Relaxed structures from a DFT study of the reaction O-H* + O-Sb(NMe2)2* → (O)2Sb(NMe2)* + HNMe2 (later ligand exchange; following O-H* + Sb(NMe2)3 → O-Sb(NMe2)2* + HNMe2; the grafted Sb is bonded to one O of the surface) on amorphous SiO2 with 4.1 OH per nm²

They can include metastable forms and reference structures, such as a clean host or a free molecule. Learned potentials proposed many of the starting structures, and made any amorphous part.

A slab (C4H23N2O60SbSi29), relaxed in r2SCAN+rVV10 with the first 34 atoms held:
119
Lattice="12.0481 0 0 -0.1842 12.0409 0 0 0 27.5" pbc="T T F"
H 6.495 8.504 6
H 1.397 2.37 6.221
H 5.891 4.253 6.189
H 11.44 11.547 6.235
O 0.269 11.591 6.618
O 0.771 2.226 6.933
O 8.161 3.645 7.092
H 10.633 4.226 7.212
Si 6.606 3.958 7.436
Si 6.571 8.685 7.449
Si 0.771 0.764 7.654
O 7.192 10.182 7.743
H 2.94 4.14 7.884
Si 9.444 3.98 8.027
O 5.941 2.668 8.148
O 7.549 7.546 8.092
O 5.076 8.57 8.086
O 2.237 0.405 8.21
O 6.488 5.182 8.481
O 9.145 0.083 8.704
O 11.695 0.874 8.784
O 9.067 5.368 8.81
O 3.884 10.753 8.875
O 9.703 2.679 8.951
Si 7.654 6.183 8.968
Si 7.948 10.878 9
Si 3.326 0.06 9.347
Si 10.2 1.178 9.301
Si 4.285 9.267 9.312
O 8.806 9.659 9.647
O 2.968 8.441 9.835
O 6.863 11.426 10.101
O 5.329 9.28 10.562
O 2.308 11.819 10.685
Si 3.028 4.29 9.321
O 3.056 5.887 9.439
O 4.473 1.159 9.659
Si 5.366 2.509 9.664
O 4.388 3.739 9.995
O 1.811 3.576 10.121
O 7.333 6.41 10.543
Si 2.863 7.011 10.549
O 6.538 2.615 10.788
O 10.355 1.101 10.902
O 1.403 6.762 11.208
Si 9.17 9.491 11.225
O 11.745 3.278 11.53
O 10.641 10.038 11.526
Si 1.312 3.298 11.639
O 4.128 7.031 11.577
O 9.051 3.203 11.715
O 9.011 7.969 11.703
Si 7.086 11.511 11.711
Si 10.456 2.383 11.898
Si 4.971 8.392 11.914
O 7.974 0.873 12.042
Si 7.631 2.45 11.972
Si 7.686 7.076 11.968
Si 1.979 0.266 12.132
O 8.113 10.343 12.106
O 1.95 1.901 12.196
O 0.296 11.799 12.368
O 6.407 7.948 12.508
O 1.748 4.561 12.59
Si 1.17 6.091 12.667
O 5.823 11.415 12.728
Si 11.372 10.613 12.846
O 4.016 9.249 12.893
O 8.046 6.058 13.172
O 11.694 6.068 13.224
O 2.703 11.575 13.261
O 10.678 1.892 13.407
O 0.15 9.348 13.423
O 7.159 2.828 13.474
O 1.907 7.169 13.652
O 10.317 11.29 13.889
Si 3.329 10.249 13.968
Si 1.083 8.407 14.356
Si 5.872 11.42 14.382
Si 10.312 0.762 14.507
H 2.926 2.715 14.462
Si 8.383 6.508 14.703
Si 7.404 1.954 14.842
H 7.593 8.703 14.808
H 7.969 10.788 14.815
O 6.184 0.884 14.942
O 8.737 1.006 14.857
Si 11.456 6.175 14.853
O 2.249 9.422 14.87
O 7.069 10.455 14.916
O 4.503 10.778 14.938
O 8.328 8.089 14.964
O 9.877 6.074 15.129
H 1.422 2.17 15.222
C 2.474 2.387 15.405
O 0.062 7.616 15.359
O 0.142 4.934 15.549
O 7.318 5.675 15.644
H 2.972 1.458 15.71
H 4.418 4.248 15.669
O 11.273 0.852 15.777
H 7.341 3.912 15.899
O 7.41 2.958 16.094
H 11.54 1.706 16.237
N 2.626 3.405 16.426
H 7.135 6.086 16.493
C 4.001 3.839 16.599
H 4.635 2.999 16.903
H 10.193 3.986 16.957
Sb 1.144 4.474 17.195
N 11.908 2.853 17.427
H 4.069 4.61 17.371
H 9.867 2.417 17.69
C 10.534 3.283 17.719
H 1.367 1.627 18.233
H 11.766 1.027 18.447
C 0.342 1.925 18.456
H 10.434 3.749 18.71
H 0.306 2.351 19.47

A slab (C4H23N2O60SbSi29), relaxed in r2SCAN+rVV10 with the first 34 atoms held:
119
Lattice="12.0481 0 0 -0.1842 12.0409 0 0 0 27.5" pbc="T T F"
H 6.495 8.504 6
H 1.397 2.37 6.221
H 5.891 4.253 6.189
H 11.44 11.547 6.235
O 0.269 11.591 6.618
O 0.771 2.226 6.933
O 8.161 3.645 7.092
H 10.633 4.226 7.212
Si 6.606 3.958 7.436
Si 6.571 8.685 7.449
Si 0.771 0.764 7.654
O 7.192 10.182 7.743
H 2.94 4.14 7.884
Si 9.444 3.98 8.027
O 5.941 2.668 8.148
O 7.549 7.546 8.092
O 5.076 8.57 8.086
O 2.237 0.405 8.21
O 6.488 5.182 8.481
O 9.145 0.083 8.704
O 11.695 0.874 8.784
O 9.067 5.368 8.81
O 3.884 10.753 8.875
O 9.703 2.679 8.951
Si 7.654 6.183 8.968
Si 7.948 10.878 9
Si 3.326 0.06 9.347
Si 10.2 1.178 9.301
Si 4.285 9.267 9.312
O 8.806 9.659 9.647
O 2.968 8.441 9.835
O 6.863 11.426 10.101
O 5.329 9.28 10.562
O 2.308 11.819 10.685
Si 3.01 4.288 9.328
O 3.012 5.884 9.456
O 4.473 1.163 9.662
Si 5.366 2.515 9.669
O 4.377 3.742 9.99
O 1.797 3.576 10.142
O 7.332 6.406 10.544
Si 2.849 7.018 10.561
O 6.53 2.642 10.807
O 10.357 1.09 10.902
O 1.394 6.798 11.244
Si 9.193 9.472 11.217
O 10.687 9.978 11.484
O 11.737 3.257 11.585
O 4.126 7.027 11.575
Si 1.304 3.3 11.662
O 8.997 7.959 11.726
Si 7.107 11.495 11.707
O 9.057 3.183 11.768
Si 10.453 2.343 11.933
Si 4.955 8.399 11.907
O 7.968 0.87 12.008
Si 7.621 2.442 11.994
Si 7.654 7.081 11.972
Si 2.002 0.274 12.14
O 8.172 10.361 12.1
O 1.963 1.911 12.223
O 0.323 11.783 12.351
O 6.4 7.994 12.48
O 1.709 4.584 12.608
Si 1.16 6.128 12.702
O 5.86 11.361 12.736
Si 11.437 10.553 12.794
O 3.973 9.257 12.854
O 7.923 6.076 13.211
O 11.693 6.146 13.283
O 0.259 9.303 13.334
O 2.737 11.604 13.275
O 10.692 1.805 13.431
O 7.162 2.765 13.514
O 1.958 7.148 13.696
O 10.379 11.178 13.861
Si 3.352 10.261 13.961
Si 1.157 8.422 14.36
Si 5.916 11.345 14.389
Si 10.309 0.632 14.492
O 8.714 0.82 14.74
Si 7.433 1.836 14.847
Si 11.243 6.467 14.847
Si 8.165 6.562 14.756
H 8.012 10.739 14.8
O 9.722 6.976 14.871
O 2.283 9.455 14.888
O 7.123 10.38 14.909
O 4.549 10.705 14.936
O 6.189 0.803 14.961
H 7.198 8.659 15.057
H 3.609 4.25 15.195
O 7.192 7.712 15.292
O 0.13 7.712 15.395
Sb 0.767 3.72 15.721
O 11.415 5.144 15.735
O 11.178 0.711 15.823
O 7.821 5.321 15.776
H 3.723 5.918 15.774
H 7.702 3.707 15.979
O 7.548 2.753 16.147
C 3.512 4.885 16.079
H 11.288 1.538 16.4
H 7.275 5.635 16.504
N 2.187 4.761 16.655
H 4.284 4.574 16.796
N 11.845 2.809 17.313
H 10.109 3.992 17.374
H 1.501 1.602 17.6
H 2.079 6.668 17.556
C 1.946 5.606 17.804
C 10.772 3.463 18.055
C 0.733 2.109 18.19
H 0.924 5.478 18.161
H 10.188 2.699 18.58
H 2.634 5.361 18.623
H 0.199 1.344 18.762
H 11.147 4.176 18.8
H 1.234 2.784 18.895

A slab (C4H23N2O60SbSi29), relaxed in r2SCAN+rVV10 with the first 34 atoms held:
119
Lattice="12.0481 0 0 -0.1842 12.0409 0 0 0 27.5" pbc="T T F"
H 6.495 8.504 6
H 1.397 2.37 6.221
H 5.891 4.253 6.189
H 11.44 11.547 6.236
O 0.269 11.59 6.618
O 0.771 2.226 6.933
O 8.161 3.645 7.092
H 10.634 4.226 7.212
Si 6.606 3.958 7.436
Si 6.571 8.685 7.449
Si 0.771 0.764 7.654
O 7.192 10.182 7.744
H 2.94 4.14 7.884
Si 9.444 3.98 8.027
O 5.941 2.668 8.148
O 7.549 7.546 8.092
O 5.076 8.57 8.086
O 2.237 0.405 8.21
O 6.488 5.182 8.481
O 9.145 0.083 8.704
O 11.695 0.874 8.784
O 9.067 5.368 8.81
O 3.884 10.753 8.875
O 9.703 2.679 8.951
Si 7.654 6.183 8.968
Si 7.948 10.878 9
Si 3.326 0.06 9.346
Si 10.2 1.178 9.301
Si 4.285 9.267 9.312
O 8.806 9.659 9.647
O 2.968 8.441 9.835
O 6.863 11.426 10.101
O 5.329 9.28 10.562
O 2.308 11.819 10.685
Si 3.015 4.292 9.327
O 3.014 5.888 9.459
O 4.471 1.163 9.66
Si 5.365 2.514 9.669
O 4.382 3.745 9.99
O 1.802 3.581 10.136
O 7.314 6.42 10.534
Si 2.849 7.019 10.568
O 6.524 2.619 10.812
O 10.346 1.096 10.902
Si 9.194 9.473 11.218
O 1.401 6.789 11.264
O 11.72 3.283 11.53
O 10.676 9.995 11.522
Si 1.286 3.307 11.648
O 4.131 7.027 11.576
O 8.996 7.958 11.71
Si 7.104 11.491 11.706
O 9.033 3.184 11.767
Si 10.444 2.369 11.909
Si 4.959 8.4 11.91
O 7.96 0.861 12.047
Si 7.605 2.435 12.011
Si 7.653 7.082 11.961
Si 2.002 0.275 12.14
O 8.171 10.357 12.103
O 1.934 1.911 12.205
O 0.332 11.771 12.381
O 6.402 7.99 12.496
O 1.696 4.572 12.614
Si 1.172 6.118 12.728
O 5.861 11.321 12.728
O 3.967 9.258 12.848
Si 11.41 10.578 12.84
O 7.943 6.041 13.158
O 11.709 6.14 13.321
O 2.759 11.623 13.272
O 10.719 1.848 13.4
O 0.2 9.313 13.405
O 7.125 2.766 13.521
O 1.962 7.171 13.698
O 10.356 11.246 13.896
Si 3.366 10.274 13.956
H 2.622 3.153 14.434
Si 1.166 8.44 14.373
Si 5.955 11.275 14.379
Si 10.33 0.725 14.501
H 8.023 10.424 14.546
Si 8.275 6.429 14.712
O 9.732 7.161 14.735
O 8.772 1 14.847
Si 11.218 6.547 14.838
Si 7.385 1.866 14.877
O 2.286 9.482 14.882
O 7.128 10.255 14.866
O 4.57 10.68 14.938
O 6.242 0.726 14.951
H 3.604 5.275 15.172
H 7.032 8.268 15.153
H 1.205 2.502 15.268
C 2.182 2.963 15.415
O 7.142 7.336 15.395
O 0.178 7.703 15.439
O 8.431 5.061 15.588
O 11.29 0.843 15.777
H 9.368 4.875 15.784
O 11.21 5.242 15.799
H 2.832 2.246 15.935
H 7.551 3.709 16.058
H 11.437 1.719 16.229
O 7.249 2.786 16.18
N 2.071 4.208 16.152
C 3.31 4.973 16.183
H 4.129 4.385 16.613
H 3.193 5.882 16.779
Sb 0.532 4.817 17.243
N 11.73 2.938 17.469
H 9.745 3.679 17.469
H 1.547 2.048 17.911
H 9.915 2.004 17.973
C 10.375 2.994 18.035
H 0.134 1.068 18.305
C 0.534 2.085 18.312
H 10.367 3.304 19.089
H 0.577 2.424 19.356

A slab (C4H23N2O60SbSi29), relaxed in r2SCAN+rVV10 with the first 34 atoms held:
119
Lattice="12.0481 0 0 -0.1842 12.0409 0 0 0 27.5" pbc="T T F"
H 6.495 8.504 6
H 1.397 2.37 6.221
H 5.891 4.253 6.189
H 11.44 11.547 6.235
O 0.269 11.591 6.618
O 0.771 2.226 6.933
O 8.161 3.645 7.092
H 10.633 4.226 7.212
Si 6.606 3.958 7.436
Si 6.571 8.685 7.449
Si 0.771 0.764 7.654
O 7.192 10.182 7.743
H 2.94 4.14 7.884
Si 9.444 3.98 8.027
O 5.941 2.668 8.148
O 7.549 7.546 8.092
O 5.076 8.57 8.086
O 2.237 0.405 8.21
O 6.488 5.182 8.481
O 9.145 0.083 8.704
O 11.695 0.874 8.784
O 9.067 5.368 8.81
O 3.884 10.753 8.875
O 9.703 2.679 8.951
Si 7.654 6.183 8.968
Si 7.948 10.878 9
Si 3.326 0.06 9.347
Si 10.2 1.178 9.301
Si 4.285 9.267 9.312
O 8.806 9.659 9.647
O 2.968 8.441 9.835
O 6.863 11.426 10.101
O 5.329 9.28 10.562
O 2.308 11.819 10.685
Si 3.016 4.293 9.327
O 3.015 5.888 9.459
O 4.471 1.163 9.659
Si 5.365 2.513 9.669
O 4.383 3.745 9.99
O 1.803 3.582 10.136
O 7.313 6.419 10.534
Si 2.85 7.019 10.568
O 6.525 2.618 10.81
O 10.345 1.095 10.902
Si 9.193 9.473 11.218
O 1.402 6.789 11.264
O 11.72 3.282 11.529
O 10.674 9.995 11.524
Si 1.286 3.307 11.648
O 4.13 7.028 11.577
O 8.995 7.958 11.711
Si 7.104 11.491 11.706
O 9.033 3.184 11.767
Si 10.444 2.369 11.909
Si 4.959 8.401 11.91
O 7.959 0.861 12.049
Si 7.605 2.435 12.011
Si 7.652 7.081 11.962
Si 2.001 0.275 12.14
O 8.17 10.357 12.104
O 1.934 1.911 12.205
O 0.33 11.771 12.379
O 6.402 7.991 12.496
O 1.695 4.572 12.615
Si 1.172 6.118 12.728
O 5.859 11.321 12.726
O 3.966 9.258 12.849
Si 11.409 10.579 12.84
O 7.941 6.042 13.158
O 11.709 6.14 13.321
O 2.757 11.623 13.272
O 10.72 1.848 13.399
O 0.199 9.315 13.406
O 7.123 2.768 13.52
O 1.961 7.171 13.698
O 10.353 11.248 13.896
Si 3.366 10.274 13.957
H 2.633 3.139 14.434
Si 1.165 8.44 14.373
Si 5.954 11.276 14.377
Si 10.33 0.727 14.502
H 8.021 10.42 14.535
Si 8.273 6.432 14.713
O 9.731 7.162 14.734
Si 11.216 6.548 14.838
O 6.242 0.727 14.949
O 8.772 1.006 14.85
Si 7.383 1.868 14.877
O 2.286 9.481 14.883
O 7.128 10.257 14.864
O 4.569 10.682 14.938
H 3.618 5.254 15.165
H 7.031 8.274 15.15
H 1.201 2.503 15.253
C 2.179 2.957 15.411
O 7.14 7.342 15.393
O 0.177 7.704 15.438
O 8.427 5.066 15.591
O 11.292 0.842 15.777
H 9.364 4.88 15.788
O 11.206 5.244 15.8
H 2.817 2.238 15.942
H 7.544 3.711 16.058
N 2.068 4.208 16.138
H 11.44 1.717 16.23
O 7.242 2.789 16.178
C 3.311 4.965 16.177
H 4.122 4.376 16.622
H 3.193 5.881 16.761
Sb 0.533 4.816 17.238
N 11.729 2.937 17.467
H 9.74 3.667 17.453
H 1.549 2.061 17.924
H 9.918 1.999 17.977
C 10.372 2.992 18.029
H 0.14 1.069 18.307
C 0.532 2.09 18.316
H 10.359 3.315 19.079
H 0.564 2.43 19.361

A slab (C2H16NO60SbSi29), relaxed in r2SCAN+rVV10 with the first 34 atoms held:
109
Lattice="12.0481 0 0 -0.1842 12.0409 0 0 0 27.5" pbc="T T F"
H 6.495 8.504 6
H 1.397 2.37 6.221
H 5.891 4.253 6.189
H 11.44 11.547 6.235
O 0.269 11.591 6.618
O 0.771 2.226 6.933
O 8.161 3.645 7.092
H 10.633 4.226 7.212
Si 6.606 3.958 7.436
Si 6.571 8.685 7.449
Si 0.771 0.764 7.654
O 7.192 10.182 7.743
H 2.94 4.14 7.884
Si 9.444 3.98 8.027
O 5.941 2.668 8.148
O 7.549 7.546 8.092
O 5.076 8.57 8.086
O 2.237 0.405 8.21
O 6.488 5.182 8.481
O 9.145 0.083 8.704
O 11.695 0.874 8.784
O 9.067 5.368 8.81
O 3.884 10.753 8.875
O 9.703 2.679 8.951
Si 7.654 6.183 8.968
Si 7.948 10.878 9
Si 3.326 0.06 9.347
Si 10.2 1.178 9.301
Si 4.285 9.267 9.312
O 8.806 9.659 9.647
O 2.968 8.441 9.835
O 6.863 11.426 10.101
O 5.329 9.28 10.562
O 2.308 11.819 10.685
Si 3.012 4.298 9.333
O 3.008 5.893 9.465
O 4.471 1.164 9.661
Si 5.365 2.515 9.668
O 4.383 3.746 9.988
O 1.803 3.601 10.163
O 7.316 6.429 10.531
Si 2.851 7.022 10.58
O 6.532 2.617 10.806
O 10.346 1.091 10.903
Si 9.204 9.469 11.209
O 1.414 6.792 11.297
O 10.691 10.004 11.471
O 11.731 3.264 11.568
O 4.141 7.029 11.577
Si 1.3 3.32 11.68
O 9.007 7.959 11.71
Si 7.111 11.483 11.704
O 9.044 3.17 11.793
Si 10.454 2.35 11.926
Si 4.967 8.4 11.912
O 7.962 0.854 12.049
Si 7.607 2.428 12.009
Si 7.661 7.081 11.963
Si 2.018 0.294 12.139
O 8.191 10.36 12.105
O 1.966 1.926 12.221
O 0.334 11.812 12.368
O 6.414 7.999 12.496
O 1.684 4.579 12.657
O 5.872 11.301 12.727
Si 1.174 6.13 12.767
O 3.967 9.259 12.846
Si 11.444 10.577 12.776
O 7.952 6.026 13.139
O 0.28 9.333 13.298
O 2.77 11.633 13.268
O 10.719 1.806 13.417
O 11.711 6.173 13.361
O 7.112 2.745 13.519
O 1.969 7.18 13.737
O 10.381 11.199 13.862
Si 3.374 10.282 13.951
Si 1.175 8.475 14.352
H 7.985 10.274 14.386
Si 5.967 11.241 14.377
Si 10.306 0.661 14.482
Si 8.289 6.366 14.709
O 9.693 7.207 14.719
O 8.77 0.98 14.853
Si 7.376 1.836 14.863
Si 11.198 6.641 14.861
O 2.277 9.525 14.882
O 7.141 10.22 14.851
O 4.576 10.668 14.939
O 6.25 0.691 14.956
H 7.02 8.166 15.212
O 7.128 7.228 15.419
O 0.117 7.851 15.404
O 8.492 4.98 15.501
O 11.178 0.811 15.838
H 7.348 3.735 15.938
O 11.281 5.423 15.899
H 11.912 0.212 15.98
O 7.262 2.786 16.158
Sb 9.99 4.09 16.544
H 10.076 6.941 17.654
N 9.662 4.984 18.288
H 8.438 6.719 18.303
C 9.488 6.418 18.409
H 9.113 3.148 19.155
C 8.984 4.221 19.321
H 7.906 4.427 19.349
H 9.843 6.751 19.391
H 9.402 4.461 20.305

A slab (C2H16NO60SbSi29), relaxed in r2SCAN+rVV10 with the first 34 atoms held:
109
Lattice="12.0481 0 0 -0.1842 12.0409 0 0 0 27.5" pbc="T T F"
H 6.495 8.504 6
H 1.397 2.37 6.221
H 5.891 4.253 6.189
H 11.44 11.547 6.235
O 0.269 11.591 6.618
O 0.771 2.226 6.933
O 8.161 3.645 7.092
H 10.633 4.226 7.212
Si 6.606 3.958 7.436
Si 6.571 8.685 7.449
Si 0.771 0.764 7.654
O 7.192 10.182 7.743
H 2.94 4.14 7.884
Si 9.444 3.98 8.027
O 5.941 2.668 8.148
O 7.549 7.546 8.092
O 5.076 8.57 8.086
O 2.237 0.405 8.21
O 6.488 5.182 8.481
O 9.145 0.083 8.704
O 11.695 0.874 8.784
O 9.067 5.368 8.81
O 3.884 10.753 8.875
O 9.703 2.679 8.951
Si 7.654 6.183 8.968
Si 7.948 10.878 9
Si 3.326 0.06 9.347
Si 10.2 1.178 9.301
Si 4.285 9.267 9.312
O 8.806 9.659 9.647
O 2.968 8.441 9.835
O 6.863 11.426 10.101
O 5.329 9.28 10.562
O 2.308 11.819 10.685
Si 3.01 4.298 9.334
O 3.004 5.894 9.469
O 4.472 1.164 9.661
Si 5.364 2.516 9.669
O 4.382 3.747 9.987
O 1.802 3.601 10.164
O 7.316 6.429 10.531
Si 2.85 7.023 10.583
O 6.531 2.621 10.809
O 10.347 1.09 10.903
Si 9.206 9.469 11.209
O 1.415 6.795 11.305
O 10.694 10 11.464
O 11.731 3.263 11.572
O 4.141 7.03 11.579
Si 1.3 3.32 11.682
O 9.008 7.959 11.708
Si 7.112 11.482 11.703
O 9.046 3.169 11.796
Si 10.455 2.347 11.928
Si 4.967 8.401 11.913
O 7.963 0.855 12.044
Si 7.608 2.428 12.009
Si 7.662 7.081 11.963
Si 2.02 0.295 12.139
O 8.195 10.362 12.105
O 1.967 1.927 12.221
O 0.335 11.812 12.364
O 6.415 8 12.495
O 1.682 4.579 12.66
O 5.875 11.302 12.728
Si 1.174 6.13 12.775
O 3.968 9.26 12.846
Si 11.452 10.57 12.768
O 7.951 6.027 13.139
O 0.297 9.329 13.281
O 2.772 11.635 13.267
O 10.722 1.797 13.418
O 11.712 6.175 13.371
O 7.118 2.739 13.523
O 1.972 7.176 13.747
O 10.388 11.183 13.859
Si 3.376 10.285 13.951
Si 1.181 8.478 14.35
H 7.984 10.265 14.381
Si 5.969 11.239 14.379
Si 10.314 0.645 14.476
Si 8.289 6.375 14.709
O 9.69 7.222 14.712
O 8.774 0.956 14.841
Si 7.388 1.825 14.861
Si 11.194 6.659 14.867
O 2.279 9.529 14.883
O 7.143 10.215 14.85
O 4.578 10.669 14.94
O 6.255 0.688 14.961
H 7.02 8.175 15.212
O 7.125 7.235 15.415
O 0.113 7.871 15.401
O 8.494 4.993 15.505
O 11.204 0.796 15.822
H 7.356 3.726 15.947
O 11.271 5.454 15.921
H 11.824 0.099 16.038
O 7.302 2.773 16.161
Sb 10.017 4.031 16.44
H 9.948 6.768 17.752
N 9.683 4.75 18.258
C 9.43 6.158 18.493
H 8.359 6.397 18.452
H 9.243 2.822 18.973
C 9.077 3.868 19.241
H 7.993 4.025 19.322
H 9.809 6.443 19.48
H 9.521 4.037 20.228

A slab (C2H16NO60SbSi29), relaxed in r2SCAN+rVV10 with the first 34 atoms held:
109
Lattice="12.0481 0 0 -0.1842 12.0409 0 0 0 27.5" pbc="T T F"
H 6.495 8.504 6
H 1.397 2.37 6.221
H 5.891 4.253 6.189
H 11.44 11.547 6.235
O 0.269 11.591 6.618
O 0.771 2.226 6.933
O 8.161 3.645 7.092
H 10.633 4.226 7.212
Si 6.606 3.958 7.436
Si 6.571 8.685 7.449
Si 0.771 0.764 7.654
O 7.192 10.182 7.743
H 2.94 4.14 7.884
Si 9.444 3.98 8.027
O 5.941 2.668 8.148
O 7.549 7.546 8.092
O 5.076 8.57 8.086
O 2.237 0.405 8.21
O 6.488 5.182 8.481
O 9.145 0.083 8.704
O 11.695 0.874 8.784
O 9.067 5.368 8.81
O 3.884 10.753 8.875
O 9.703 2.679 8.951
Si 7.654 6.183 8.968
Si 7.948 10.878 9
Si 3.326 0.06 9.347
Si 10.2 1.178 9.301
Si 4.285 9.267 9.312
O 8.806 9.659 9.647
O 2.968 8.441 9.835
O 6.863 11.426 10.101
O 5.329 9.28 10.562
O 2.308 11.819 10.685
Si 3.011 4.298 9.333
O 3.009 5.894 9.466
O 4.472 1.163 9.661
Si 5.365 2.515 9.669
O 4.382 3.746 9.988
O 1.802 3.603 10.164
O 7.316 6.429 10.531
Si 2.851 7.023 10.581
O 6.532 2.618 10.808
O 10.347 1.09 10.903
Si 9.204 9.468 11.209
O 1.415 6.792 11.299
O 10.692 10.001 11.466
O 11.73 3.263 11.569
O 4.141 7.03 11.578
Si 1.299 3.32 11.681
O 9.007 7.959 11.709
Si 7.111 11.483 11.703
O 9.045 3.169 11.795
Si 10.454 2.348 11.927
Si 4.967 8.401 11.912
O 7.964 0.854 12.046
Si 7.608 2.427 12.01
Si 7.661 7.08 11.964
Si 2.018 0.295 12.138
O 8.191 10.36 12.105
O 1.966 1.927 12.22
O 0.333 11.812 12.363
O 6.415 7.999 12.496
O 1.682 4.579 12.659
O 5.872 11.304 12.727
Si 1.173 6.13 12.77
O 3.968 9.26 12.846
Si 11.448 10.573 12.77
O 7.951 6.026 13.14
O 0.291 9.332 13.287
O 2.769 11.634 13.267
O 10.721 1.801 13.418
O 11.71 6.178 13.362
O 7.115 2.74 13.522
O 1.97 7.178 13.741
O 10.384 11.189 13.858
Si 3.374 10.284 13.951
Si 1.178 8.477 14.35
H 7.976 10.257 14.363
Si 5.968 11.239 14.377
Si 10.311 0.651 14.477
Si 8.288 6.37 14.711
O 9.69 7.216 14.714
O 8.774 0.968 14.847
O 7.141 10.215 14.845
Si 7.384 1.829 14.863
Si 11.195 6.651 14.861
O 2.278 9.527 14.882
O 4.576 10.67 14.939
O 6.255 0.688 14.961
H 7.014 8.167 15.21
O 7.126 7.23 15.42
O 0.113 7.863 15.4
O 8.495 4.987 15.507
O 11.2 0.799 15.825
H 7.354 3.73 15.947
O 11.276 5.439 15.904
H 11.848 0.12 16.019
O 7.284 2.778 16.16
Sb 10.011 4.046 16.473
H 9.927 6.823 17.675
N 9.691 4.825 18.267
C 9.469 6.242 18.476
H 8.4 6.487 18.513
H 9.281 2.922 19.061
C 9.131 3.977 19.304
H 8.054 4.141 19.431
H 9.928 6.559 19.419
H 9.621 4.173 20.264

A slab (C2H16NO60SbSi29), relaxed in r2SCAN+rVV10 with the first 34 atoms held:
109
Lattice="12.0481 0 0 -0.1842 12.0409 0 0 0 27.5" pbc="T T F"
H 6.495 8.504 6
H 1.397 2.37 6.221
H 5.891 4.253 6.189
H 11.44 11.547 6.236
O 0.269 11.59 6.618
O 0.771 2.226 6.933
O 8.161 3.645 7.092
H 10.634 4.226 7.212
Si 6.606 3.958 7.436
Si 6.571 8.685 7.449
Si 0.771 0.764 7.654
O 7.192 10.182 7.744
H 2.94 4.14 7.884
Si 9.444 3.98 8.027
O 5.941 2.668 8.148
O 7.549 7.546 8.092
O 5.076 8.57 8.086
O 2.237 0.405 8.21
O 6.488 5.182 8.481
O 9.145 0.083 8.704
O 11.695 0.874 8.784
O 9.067 5.368 8.81
O 3.884 10.753 8.875
O 9.703 2.679 8.951
Si 7.654 6.183 8.968
Si 7.948 10.878 9
Si 3.326 0.06 9.346
Si 10.2 1.178 9.301
Si 4.285 9.267 9.312
O 8.806 9.659 9.647
O 2.968 8.441 9.835
O 6.863 11.426 10.101
O 5.329 9.28 10.562
O 2.308 11.819 10.685
Si 3.013 4.297 9.333
O 3.007 5.893 9.467
O 4.472 1.164 9.66
Si 5.365 2.514 9.669
O 4.385 3.747 9.988
O 1.806 3.598 10.163
O 7.315 6.426 10.531
Si 2.85 7.023 10.581
O 6.529 2.613 10.812
O 10.347 1.093 10.903
Si 9.207 9.467 11.208
O 1.413 6.791 11.298
O 10.696 9.992 11.47
O 11.73 3.271 11.562
O 4.139 7.03 11.579
Si 1.3 3.317 11.679
O 9.007 7.956 11.707
Si 7.113 11.481 11.703
O 9.041 3.173 11.785
Si 10.453 2.356 11.92
Si 4.965 8.402 11.913
Si 7.609 2.425 12.01
Si 7.659 7.082 11.96
Si 2.015 0.29 12.141
O 7.966 0.852 12.054
O 8.19 10.355 12.101
O 1.958 1.923 12.223
O 0.332 11.804 12.363
O 6.413 7.997 12.495
O 1.685 4.577 12.657
O 5.874 11.301 12.726
Si 1.175 6.128 12.769
O 3.971 9.26 12.849
Si 11.442 10.572 12.779
O 7.949 6.029 13.141
O 0.273 9.329 13.309
O 2.772 11.63 13.264
O 10.715 1.819 13.414
O 11.711 6.162 13.367
O 7.128 2.741 13.527
O 1.965 7.179 13.74
O 10.354 11.199 13.834
Si 3.373 10.283 13.954
Si 1.176 8.477 14.361
H 7.994 10.276 14.393
Si 5.971 11.235 14.375
Si 10.325 0.653 14.467
Si 8.284 6.386 14.705
O 9.695 7.211 14.717
O 7.144 10.209 14.845
O 8.794 0.981 14.875
Si 7.396 1.827 14.865
Si 11.199 6.643 14.86
O 2.286 9.517 14.885
O 4.58 10.671 14.94
O 6.27 0.683 14.959
H 7.02 8.193 15.2
O 7.129 7.255 15.414
O 0.122 7.84 15.411
O 8.474 5.001 15.51
O 11.311 0.673 15.748
H 7.313 3.728 15.934
O 11.265 5.422 15.904
O 7.285 2.78 16.163
H 11.319 1.459 16.297
Sb 9.942 4.159 16.597
H 10.069 7.038 17.61
H 8.409 6.854 18.215
N 9.619 5.109 18.309
C 9.453 6.55 18.366
H 9.025 3.314 19.235
H 9.781 6.916 19.344
C 8.913 4.394 19.359
H 7.839 4.621 19.365
H 9.323 4.663 20.338
